Al₄Ba [I4/mmm, No. 139] | DFT (PBEsol) | mean atomic volume 23.0 Å³/atom